Calculated properties

When an adatom of Ge on free-standing monolayer 2H-MoTe2 is calculated with r2SCAN+rVV10 (remark: such values missed their lab check), the (1−/0) thermodynamic transition level above the valence band edge is 1.41 eV, the (1−/0) thermodynamic transition level below the conduction band edge is -0.24 eV and the (0/-1) charge transition level relative to the vacuum level is -3.66 eV.

When the gallium vacancy adjacent to zinc on the gallium site in monoclinic GaInO₄Zn in P2/m, no. 10 (no cation disorder, net spin moment 3 μB in charge state +1 and 2 μB in charge state 0, charge state +1 being a metastable configuration) is calculated with DD-r2SCAN (remark: the same atoms are lower as another defect; such values missed their lab check), the photon energy of vertical emission on electron capture at charge +1, if radiative is 1.66 eV and the vertical optical transition energy for hole ionization at q = +1 is 2.42 eV.

When a surface Zr atom (bonded to 6 O, and to Cl of the adsorbate; 1.3 Å below the adsorbate-free surface's top heavy atom) beside intact adsorbed AlMe2Cl on clean (1̄11)-oriented monoclinic ZrO₂ surface (adsorption density 0.75 nm⁻²) is calculated with PBEsol ΔSCF on r2SCAN+rVV10 geometries (remark: its lab check passed, but had no case like this; less sure for a transition metal in a compound), the ΔEB(Zr 3d5/2) relative to the substrate line is 0.05 eV.

We ran detailed balance with unit sticking on RPBE//rev-vdW-DF2 on CH₂CHCHCCH₂ on the (001) face of Al/Cu-terminated η2-CuAl in the b < c < a setting (remark: the same calculation in rev-vdW-DF2 missed its lab check on binding energies) and found that its log₁₀ of the desorption rate coefficient in s⁻¹ at 200 °C is 4.9, its log₁₀ of the desorption rate coefficient in s⁻¹ at 300 °C is 7.4 and its log₁₀ of the desorption rate coefficient in s⁻¹ at 400 °C is 9.1.

We ran rev-vdW-DF2 on the reaction TiCpCl3* → TiCpCl2* + Cl* on Si-terminated C54-TiSi2(111) precovered with 7.3 CH3 per nm² (supercell area of 1.36 nm²) (remark: this method missed its lab check on clean surfaces' barriers; the barrier may be too high, as the path starts above the reactants' lowest state; the surface itself rearranges; counts from the reactant's rearranged layer; the top may be too high, as its layer is in a higher form than the reactant's; may include a further rebuilding of the surface; it binds differently on the clean surface) and found that its transition-state destabilisation relative to the clean surface, both energies referenced to the gas (positive = less stable) is 0.75 eV.

We ran DD-r2SCAN on interstitial O in HfO2 in Pca21 (net spin 0 μB at charge 0 and 1 μB at charge -1) (remark: a lower electronic state was found; one charge is never the lowest (negative U); such barriers missed their lab check, and real ones can be far lower) and found that its classical barrier to hole trapping by the defect in charge state -1, from configuration-coordinate curves is 0.01 eV.

We ran r2SCAN+rVV10 on the band of the symmetric Si-C stretch of CH3 bonded to Si (one mode per cell) at the reacting site after the step SiMe3(NMe2) → SiMe3* + NMe2* on ruthenium(0001) carrying a quarter monolayer of oxygen in hcp hollows, (2×2) (1.0 nm² surface cell) (remark: not checked against measurements; the product may have lower forms) and found that its IIR per cell (E ⊥ surface) is 0.2 km/mol.

When Os_1 on clean GaN(101̄0) is calculated with HSE06//r2SCAN+rVV10 (remark: the same calculation in r2SCAN+rVV10 missed its lab check on barriers; the adatom is metastable, as it's lower once it enters or rearranges the surface; it may sink or react before it hops; the program warned about an electronic state; assumes that the spin changes freely along the path; functionals disagree on its spin), the Ea for hopping along the fast-diffusion direction is 0.658 eV.

When a short-circuited Ru(0001)/Hf₀.₅Zr₀.₅O₂(111)/Ru(0001) capacitor with a polar Pca2_1 film (6 cation planes thick, ordered alloy, hcp Ru strained to fit the film, abrupt single-domain model, polarization counted from cubic fluorite, with V in place of all the outermost cations and 1/2 O added for each outermost cation at its top interface, polarized away from the top interface) is calculated with PBEsol on r2SCAN+rVV10 geometries (remark: not checked against measurements; sensitive to spin), the internal electric field along the film normal (positive along the polarization) is 0.0 MV/cm.

We ran DD-r2SCAN on Tc on Ge's site in diamond-cubic Ge in Fd-3m (net spin 1 μB at charge 0 and 0 μB at charge -1) (remark: such barriers missed their lab check, and real ones can be far lower) and found that its classical barrier to electron trapping by the defect in charge state 0, from configuration-coordinate curves is 1.28 eV, its Marcus barrier for conduction-band electron capture by the 0 charge state is 1.55 eV, its classical barrier to hole trapping by the defect in charge state -1, from configuration-coordinate curves is 0.00 eV and its Marcus activation energy for hole capture by the defect in charge state -1 is 0.00 eV.

We ran hybrid DFT (HSE06) on an O vacancy near the interface of amorphous La2O3 on amorphous SiO2 (1.2 Å into the amorphous SiO2 from interface 1, total charge 0, reaction: Si-Si + a free H atom → Si• + H-Si, or a bridge of H) (remark: one path at one site in one model; not checked against measurements) and found that its energy of the initial state relative to the neutral site alone and an isolated H atom is 0.00 eV, its energy of the TS with respect to the neutral site alone and an isolated hydrogen atom is 0.08 eV and its ΔEFS vs. the neutral site and an isolated H atom is -1.21 eV.

We ran RPBE on r2SCAN geometries on vacancy-mediated migration of potassium in tetragonal NTi₂ in P4₂/mnm, no. 136 (substitutional on the Ti site, paired with a Ti vacancy, chemical potentials limited by the elemental phases or spontaneous vacancy formation, competing compounds neglected) (remark: the same calculation in r2SCAN missed its lab check; diffusion in real samples may be far faster) and found that its diffusion activation energy at the equilibrium vacancy concentration under Ti-rich conditions is 5.01 eV and its diffusion activation energy at the equilibrium vacancy concentration under N-rich conditions is 3.23 eV.

We ran r2SCAN+rVV10 on the reaction N-H* + Ti(OiPr)4 → N-Ti(OiPr)3* + iPrOH (first ligand exchange) on TiN(111) surface with every next-layer N site occupied by NH (0.93 nm² supercell) (remark: this method missed its lab check on barriers; a higher saddle may lie on the way; the path ends above the lowest product, and the step's own rise may be far lower) and found that its overall reaction barrier, maximum energy rise from any state to a subsequent state, including product desorption is 0.98 eV.

We ran optB88-vdW//rev-vdW-DF2 on SiH₃SiHSiH₃ adsorbed on Si-terminated MnP-type RhSi(011) (axes b < a < c) precovered with 8.8 Cl per nm² (supercell area of 1.58 nm²) (remark: the same calculation in rev-vdW-DF2 missed its lab check on clean surfaces; an adsorbed state may be short-lived; an adsorbate has partly split) and found that its E_ads − E_ads(clean surface), positive if weaker is 0.33 eV.

When a surface O atom (bonded to H and 3 Al; donating an H bond to F; 0.2 Å above the adsorbate-free surface's top heavy atom) beside reacted HF (split into F (on Al) and H (on O)) on bare α-Al2O3(1-102) (coverage 0.82 per nm²) is calculated with r2SCAN ΔSCF on r2SCAN+rVV10 geometries (remark: its lab check passed, but had no case like this; other products may be lower), the BE(O 1s) relative to E_vac of the surface prior to adsorption (single-line experimental calibration) is 537.96 eV, the ΔEB(O 1s) relative to the substrate line is 1.95 eV, the O 1s initial-state shift vs. the substrate line is 1.39 eV and the core-hole screening contribution to the O 1s BE shift relative to the substrate signal is 0.56 eV.

When the Si_2Ge≡Ge• dangling bond with added O, near the SiO₂/relaxed Si₀.₅Ge₀.₅(001) interface (within Si₀.₅Ge₀.₅, 0.9 Å from interface no. 1) is calculated with DFT (r2SCAN) (remark: one site in one model; the site was built around H, so may be tight; a lower structure may be missing; the passivant also bonds to other atoms; its rebonding leaves an atom further out short of a bond; not checked against measurements), the binding energy of O relative to a free O atom (positive if bound), charge state 0 before and after binding is 6.36 eV, the binding energy of O relative to a free O atom (positive if bound), charge state -1 before and after binding is 5.89 eV, the energy cost of removing the bound O as a free atom with the Fermi energy at the valence band edge Ev of Si₀.₅Ge₀.₅ is 6.36 eV, the energy gain on capture of a neutral O atom from vacuum (Fermi level at the centre of the Si₀.₅Ge₀.₅ gap, positive if exothermic) is 6.15 eV and the binding energy with respect to free atomic oxygen for a Fermi level at the Si₀.₅Ge₀.₅ conduction-band edge (positive means favourable) is 5.89 eV.

We ran r2SCAN+rVV10 on the band of the Si-O stretch of OH bonded to Hf and Si (one mode per cell) at the reacting site after the step Hf-O-H* + SiH(NMe2)3 → Hf-O-SiH(NMe2)2* + HNMe2 (earlier: HfCl4 binds at O-H and loses Cl as HCl, then H2O replaces the grafted group's Cl with OH, releasing HCl (three times)) on α-cristobalite SiO₂(101) surface with 4.9 single silanol groups per nm² (1.6 nm² surface cell) (remark: not checked against measurements; the product may have lower forms) and found that its IIR per cell (E ⊥ surface) is 43 km/mol.

We ran DFT (r2SCAN) on an O atom (bonded to 1 In and 3 Zn; 2.91 Å from the defect) at interstitial H (charge -1; as H on metal; nearest metals Zn at 1.6 Å, In at 2.0 Å, Zn at 2.7 Å, Zn at 2.8 Å and Zn at 3.1 Å) in a-InGaZnO (In:Ga:Zn = 4:2:3) (remark: not checked against measurements; a learned potential made the glass; usually not the lowest form at this charge; includes a lasting rearrangement of the glass; without the cell's charged background, about 0.2 eV higher per unit of positive charge; with the core hole its sign may differ) and found that its initial-state O 1s core-level binding energy shift relative to the O average in the defect-free film is -0.33 eV and its O 1s binding energy shift without final-state effects, relative to the same atom in the absence of the defect is -0.17 eV.

We ran rev-vdW-DF2 on Ni(Me-amd)2 adsorbed on Al/Ni-terminated NiAl(110) precovered with 5.5 C2H5 per nm² (1.64 nm² cell, Me-amd: N,N'-dimethylacetamidinate) (remark: a rough estimate, and no saddle) and found that its E_barrier for adlayer penetration, from the gas phase is 1.09 eV.

We ran RPBE ΔSCF on r2SCAN+rVV10 geometries on an In atom (in Cl2In; bonded to 2 Cl, and to Ta of the surface) of reacted InCl3 (split into Cl2In (on Ta) and Cl (on Ta)) on bare cubic TaN(100), distorted (coverage 0.65 per nm²) (remark: its lab check passed, but had no case like this; the thin slab distorts; the surface is metastable, as it has a lower form; the slab is probably too thin, so it may be 0.4 eV off; its calibration, in a metal, may not carry over; other products may be lower) and found that its In 3d5/2 binding energy (referenced to the Fermi level, calibrated to one measured line) is 444.29 eV.

We ran ωB97X-D3(BJ) on the protonolysis reaction MoH(O)₂Br(g) + H₂(g) → MoH₂(O)₂(g) + HBr(g) and found that its length of the reacting Mo–Br bond in the first reactant is 2.39 Å, its first-reactant Mayer bond order for the Mo–Br bond that undergoes reaction is 1.03, its Hirshfeld charge of Mo in the first reactant is 0.83 e, its r_H–H (reacting bond, reactant 2) is 0.76 Å and its Mayer bond order of the reacting H–H bond in the second reactant is 1.00.

We ran optB88-vdW//rev-vdW-DF2 on CH₃OH* dissociation to CH₂OH* + H* on PF₃/Mo(110) with 3.6 PF₃ species/nm² (supercell area of 1.12 nm²) (remark: the same calculation in rev-vdW-DF2 missed its lab check on clean surfaces' barriers) and found that its activation energy from the adsorbed reactant is 0.86 eV, its transition-state energy relative to the separately adsorbed products is 1.16 eV and its transition-state destabilisation relative to the clean surface, both energies referenced to the gas (positive = less stable) is -0.33 eV.

When a cluster of 6 Sn atoms on the bare GaAs(110) surface (lowest-energy geometry found, no chemical reaction with the support) is calculated with r2SCAN+rVV10 (remark: this method missed its lab check; the flat form isn't level), the per-atom dissociation energy of the supported cluster into isolated adatoms is 0.53 eV, the reaction energy for cluster(N) → cluster(N−1) + isolated adatom, all adsorbed is 0.86 eV, the per-atom atomization energy of the supported cluster, to free atoms and the bare surface is 3.19 eV, the dissociation energy into adsorbed 4-atom and 2-atom clusters is 1.19 eV and the dissociation energy into adsorbed 3-atom and 3-atom clusters is 1.43 eV.

We ran harmonic transition-state theory on rev-vdW-DF2 on CH₃C(CH)O(ads) → CH₃C(C)O(ads) + H(ads) on the Pt(111) surface (remark: this method missed its lab check on barriers) and found that its lg(k_fwd/s⁻¹) at 200 °C is 7.3, its lg(k_fwd/s⁻¹) at 300 °C is 8.5, its lg(k_fwd/s⁻¹) at 400 °C is 9.3 and its common logarithm of the rate constant of the back reaction in s⁻¹ per site, at 300 °C and unit coverages is 4.9.

We ran r2SCAN ΔSCF on r2SCAN+rVV10 geometries on a surface Cu atom (bonded to 9 Cu, and to W of the adsorbate; 0.3 Å below the adsorbate-free surface's top heavy atom) beside the adsorbed product of the step WCl5 → WCl4* + Cl* on uncovered (100) face of copper (adsorption density 0.99 nm⁻²) (remark: its lab check passed, but had no case like this; may be in another magnetic state; the product may have lower forms) and found that its Cu 2p3/2 binding energy (referenced to the Fermi level, calibrated to one measured line) is 932.76 eV, its ΔEB(Cu 2p3/2) relative to the substrate line is -0.04 eV, its Cu 2p3/2 initial-state shift vs. the substrate line is 0.66 eV and its core-hole screening contribution to the Cu 2p3/2 BE shift relative to the substrate signal is -0.70 eV.

When gaseous Te(OH)(OtBu) (name: (tert-butoxo)(hydroxo)tellurium) is calculated with ωB97M-V without VV10//ωB97X-D3(BJ), the magnitude of the dipole moment is 0.65 D.

We ran hybrid DFT (HSE06) on germanium substituting for silicon adjacent to boron substituting for carbon in 4H-CSi in P6₃mc, no. 186 (4H polytype, charge +1, spin 1, on the hexagonal site of Si and the quasi-cubic site of C, about C1 symmetry, nucleus: Si with 3 C at 1.87 to 1.89 Å and 1 B at 1.99 Å, 1.99 Å from the atom with the most spin) (remark: the ground state is unsure; the isotropic part lacks core polarization) and found that its ²⁹Si A-tensor principal component of least magnitude is -10.5 MHz, its intermediate-magnitude principal value of the ²⁹Si hyperfine tensor is 16.7 MHz and its ²⁹Si principal hyperfine coupling constant of largest magnitude is 17.2 MHz.

When an O atom (bonded to 2 In and 1 Zn; 3.90 Å from the defect) at an O vacancy with one H 2.6 Å away (charge -1; as H on metal; the missing O was bonded to 2 In and 1 Zn; the metals nearest to the vacant site are Zn at 1.7 Å, In at 1.7 Å, In at 1.9 Å, In at 3.2 Å and Zn at 3.7 Å) in amorphous In-Zn-O with In:Zn = 1:2 is calculated with DFT (r2SCAN) (remark: not checked against measurements; a learned potential made the glass; metals trap two of the electrons, and in HSE06 such forms are almost never as stable as charge +1; without the cell's charged background, about 0.2 eV higher per unit of positive charge; with the core hole its sign may differ), the initial-state O 1s core-level binding energy shift relative to the O average in the defect-free film is -0.29 eV and the O 1s binding energy shift without final-state effects, relative to the same atom in the absence of the defect is 0.19 eV.

When a surface Ga atom (bonded to 5 O, and to N of the adsorbate; 1.6 Å below the adsorbate-free surface's top heavy atom) beside the adsorbed product of the step O-H* + ZrCp(NMe2)3 → O-Zr(C5H5)(NMe2)2* + HNMe2 on hydroxylated (010) surface of β-Ga₂O₃ with OH densities of 5.8 nm⁻² (terminal) and 5.8 nm⁻² (bridging) (adsorption density 0.73 nm⁻²) is calculated with PBEsol ΔSCF on r2SCAN+rVV10 geometries (remark: its lab check passed, but had no case like this; its calibration, in a metal, may not carry over; the product may have lower forms), the BE(Ga 2p3/2) relative to E_vac of the surface prior to adsorption (single-line experimental calibration) is 1121.96 eV.

We ran G0W0@ωB97X-D3(BJ)//ωB97X-D3(BJ) on gaseous [GaI3]2 (name: gallium triiodide dimer) and found that its ionisation energy of occupied level 1, counted from the highest, degenerate levels grouped is 9.5 eV.

We ran hybrid DFT (HSE06) on Mg replacing Hf near the interface of an amorphous HfO₂ layer on amorphous InGaZn₄O₇ (distance to interface 1 = 0.7 Å, in a-HfO₂, O coordination number 5) (remark: one site in one model; a metastable level; involves a charge at which the stack's own anions bond to each other; this method missed its lab check) and found that its (+1/0) charge transition level above the VBM of amorphous InGaZn₄O₇ is 1.23 eV, its separation between the amorphous InGaZn₄O₇ conduction-band edge and the +1/0 trap level, EC − Et is 1.25 eV, its (+1/0) charge transition level above the VBM of amorphous HfO₂ is 0.95 eV, its separation between the amorphous HfO₂ conduction-band edge and the +1/0 trap level, EC − Et is 4.60 eV, its (0/-1) charge transition level above the VBM of amorphous InGaZn₄O₇ is 1.88 eV and its separation between the amorphous InGaZn₄O₇ conduction-band edge and the 0/-1 trap level, EC − Et is 0.59 eV.

When 6L WS₂ (AbA BcB AbA BcB CaC AbA) (stacking listed bottom to top, anions in uppercase) is calculated with optB86b-vdW (remark: not checked against measurements; this method probably binds layers somewhat too strongly), the interlayer E_bind (per interface) is 25.14 meV/Å².